Formula & Space group & Case & Functional & Remark & Result \\
\hline
orthorhombic PdSn$_6$Y$_2$ (151) surface & #65 & - & r²SCAN & - & work function 4.14 eV \\
orthorhombic LaO$_9$P$_3$ & #20 & - & DD-r2SCANH with spin-orbit coupling & - & excess of the least direct gap over the band gap by DD-r2SCANH 0.00 eV \\
monoclinic AlBa$_2$NdO$_5$ & #4 & - & HSE & 4f levels left out & calculated band gap 5.37 eV \\
V2SiO4 & Fd-3m & (100) surface & r2SCAN+U & - & ionization potential 4.49 eV \\